Simulation summary

According to r²SCAN, an O atom (bonded to 1 Ga and 2 Zn; 3.04 Å from the defect) at an O vacancy holding one H (charge -1; as H on metal; the missing O was bonded to 1 In, 1 Ga and 2 Zn; nearest metals Ga at 1.9 Å, Zn at 2.0 Å, In at 2.2 Å, Zn at 2.7 Å and Ga at 3.5 Å) in amorphous InGaZnO4 of low density (5.53 g/cm³) (remark: such values missed their lab check; a learned potential made the glass; it may ionize in a larger cell; metals trap two of the electrons, and in HSE06 such forms are almost never as stable as charge +1) has a nuclear quadrupole coupling constant C_Q of ¹⁷O of 4.34 MHz and an electric-field-gradient (EFG) asymmetry η of 0.51.

At the r²SCAN level, an O atom (bonded to 2 Ga and 1 Zn; 3.60 Å from the defect) at interstitial H (charge +1; as a hydroxyl; nearest metals Ga at 2.4 Å, Ga at 2.5 Å, Ga at 2.5 Å, Ga at 2.7 Å and In at 3.2 Å) in amorphous indium gallium zinc oxide with an atomic ratio of In:Ga:Zn = 1:3:2 (remark: such values missed their lab check; a learned potential made the glass) shows a nuclear quadrupole coupling constant C_Q of ¹⁷O of 4.10 MHz and an electric-field-gradient (EFG) asymmetry η of 0.64.

At the HSE06 on r²SCAN geometries level, an O atom (bonded to 3 Ga at 1.83 to 2.07 Å) in Ga$_{2}$O$_{3}$ (amorphous) (defect-free, quenched sample 1) (remark: such values missed their lab check; a learned potential made the glass) shows a nuclear quadrupole coupling constant C_Q of ¹⁷O of 6.94 MHz.

At the r²SCAN with semicore states level, an O atom (bonded to 4 Zn at 1.92 to 2.06 Å) in amorphous indium gallium zinc oxide with an atomic ratio of In:Ga:Zn = 1:1:4 (defect-free, quenched sample 3) (remark: such values missed their lab check; a learned potential made the glass; the sign means little, as η is near 1) shows a nuclear quadrupole coupling constant C_Q of ¹⁷O of 2.55 MHz.

According to r²SCAN, an O atom (bonded to 4 In; 3.53 Å from the defect) at interstitial H (charge -1; as a hydroxyl; nearest metals In at 2.7 Å, In at 2.8 Å, In at 2.9 Å, In at 3.0 Å and In at 3.1 Å) in In$_{2}$O$_{3}$ (amorphous) (remark: such values missed their lab check; a learned potential made the glass; it may ionize in a larger cell; metals trap two of the electrons, and in HSE06 such forms are almost never as stable as charge +1) has a nuclear quadrupole coupling constant C_Q of ¹⁷O of 2.29 MHz and an electric-field-gradient (EFG) asymmetry η of 0.76.

According to HSE06 on r²SCAN geometries, an O atom (bonded to 1 In and 3 Ga; 2.50 Å from the defect) at an O vacancy holding one H (charge -1; as H on metal; the missing O was bonded to 1 In and 2 Ga; nearest metals Ga at 1.9 Å, Ga at 2.0 Å, In at 2.2 Å, In at 3.1 Å and Ga at 3.2 Å) in a-InGaO (In:Ga = 1:1) (remark: such values missed their lab check; a learned potential made the glass; it may ionize in a larger cell; metals trap two of the electrons, and in HSE06 such forms are almost never as stable as charge +1) has a nuclear quadrupole coupling constant C_Q of ¹⁷O of 3.54 MHz.

At the r²SCAN level, an O atom (of a hydroxyl; neighbours Ga at 1.89 Å (which has 4 O), Ga at 2.19 Å (5 O); H at 0.999 Å; 1.0 Å from the defect) at an O vacancy holding two H (charge +2; as one H on metal and a hydroxyl; the missing O was bonded to 1 In, 2 Ga and 1 Zn; nearest metals Ga at 1.7 Å, Ga at 2.2 Å, In at 2.4 Å, Zn at 2.5 Å and Zn at 3.6 Å) in amorphous indium gallium zinc oxide with an atomic ratio of In:Ga:Zn = 1:2:1 (remark: such values missed their lab check; a learned potential made the glass) shows a nuclear quadrupole coupling constant C_Q of ¹⁷O of 5.33 MHz and an electric-field-gradient (EFG) asymmetry η of 0.52.

According to HSE06 on r²SCAN geometries, an O atom (bonded to 2 In and 1 Zn; to 2 In and 2 Zn without the defect; 2.38 Å from the defect) at an O vacancy holding one H (charge +1; as H on metal; the missing O was bonded to 1 In, 2 Ga and 1 Zn; nearest metals Ga at 1.8 Å, Zn at 2.0 Å, Ga at 2.3 Å, In at 2.6 Å and In at 3.3 Å) in amorphous indium gallium zinc oxide with an atomic ratio of In:Ga:Zn = 2:1:3 (remark: such values missed their lab check; a learned potential made the glass) has a nuclear quadrupole coupling constant C_Q of ¹⁷O of 3.74 MHz.

According to r²SCAN, an O atom (bonded to 1 Ga and 2 Zn; 3.45 Å from the defect) at an O vacancy holding one H (charge +1; as H on metal; the missing O was bonded to 4 Zn; nearest metals Zn at 1.7 Å, Zn at 2.1 Å, Zn at 2.7 Å, Zn at 2.7 Å and Ga at 3.2 Å) in a-GaZnO (Ga:Zn = 1:5) (remark: such values missed their lab check; a learned potential made the glass) has a nuclear quadrupole coupling constant C_Q of ¹⁷O of 4.84 MHz and an electric-field-gradient (EFG) asymmetry η of 0.65.

According to HSE06 on r²SCAN geometries, an O atom (bonded to 2 In and 2 Zn; 2.46 Å from the defect) at interstitial H (charge -1; as H on metal; nearest metals Zn at 1.9 Å, In at 1.9 Å, In at 2.1 Å, In at 3.2 Å and In at 3.3 Å) in amorphous In-Ga-Zn oxide (In:Ga:Zn = 2:2:1) (remark: such values missed their lab check; a learned potential made the glass; usually not the lowest form at this charge) has a nuclear quadrupole coupling constant C_Q of ¹⁷O of 1.29 MHz.

At the HSE06 on r²SCAN geometries level, an O atom (bonded to 3 In; 3.38 Å from the defect) at an O vacancy (charge +2; the missing O was bonded to 4 In; nearest metals In at 2.4 Å, In at 2.5 Å, In at 2.6 Å, In at 3.1 Å and In at 3.2 Å) in amorphous In-Ga oxide (In:Ga = 3:1) (remark: such values missed their lab check; a learned potential made the glass; includes a lasting rearrangement of the glass) shows a nuclear quadrupole coupling constant C_Q of ¹⁷O of 5.42 MHz.

According to HSE06 on r²SCAN geometries, an O atom (bonded to 1 In and 2 Ga; 2.81 Å from the defect) at interstitial H (charge -1; as H on metal; nearest metals Ga at 1.6 Å, In at 2.5 Å, Ga at 3.0 Å, Ga at 3.2 Å and Ga at 3.5 Å) in a-InGaO (In:Ga = 1:5) (remark: such values missed their lab check; a learned potential made the glass; usually not the lowest form at this charge) has a nuclear quadrupole coupling constant C_Q of ¹⁷O of 6.30 MHz.

According to r²SCAN, an O atom (bonded to 1 In and 4 Zn; to 1 In and 3 Zn without the defect; 3.82 Å from the defect) at interstitial H (charge -1; as a hydroxyl; nearest metals Zn at 2.3 Å, Zn at 2.4 Å, Zn at 2.5 Å, Zn at 2.7 Å and Zn at 2.9 Å) in a-InZnO (In:Zn = 1:3) (remark: such values missed their lab check; a learned potential made the glass; it may ionize in a larger cell; metals trap two of the electrons, and in HSE06 such forms are almost never as stable as charge +1; includes a lasting rearrangement of the glass) has a nuclear quadrupole coupling constant C_Q of ¹⁷O of -3.09 MHz and an electric-field-gradient (EFG) asymmetry η of 0.84.

At the r²SCAN level, an O atom (bonded to 2 In and 1 Zn; 2.99 Å from the defect) at interstitial H (charge -1; as H on metal; nearest metals In at 1.8 Å, In at 2.0 Å, In at 2.9 Å, Zn at 3.0 Å and Zn at 3.0 Å) in amorphous In-Ga-Zn oxide (In:Ga:Zn = 1:1:2) (remark: such values missed their lab check; a learned potential made the glass; usually not the lowest form at this charge; includes a lasting rearrangement of the glass) shows a nuclear quadrupole coupling constant C_Q of ¹⁷O of 5.55 MHz and an electric-field-gradient (EFG) asymmetry η of 0.34.

According to LAK on r²SCAN geometries, an O atom (bonded to 2 In and 2 Ga at 1.86 to 2.49 Å) in a-InGaO (In:Ga = 2:1) (defect-free, quenched sample 1) (remark: such values missed their lab check; a learned potential made the glass; the sign means little, as η is near 1) has a nuclear quadrupole coupling constant C_Q of ¹⁷O of -3.75 MHz.

According to LAK on r²SCAN geometries, an O atom (bonded to 4 Zn; 3.67 Å from the defect) at an O vacancy (charge +2; the missing O was bonded to 3 In and 1 Zn; nearest metals Zn at 2.1 Å, In at 2.4 Å, In at 2.6 Å, In at 2.7 Å and Zn at 2.8 Å) in a-InZnO (In:Zn = 1:1) (remark: such values missed their lab check; a learned potential made the glass; the sign means little, as η is near 1) has a nuclear quadrupole coupling constant C_Q of ¹⁷O of -2.21 MHz.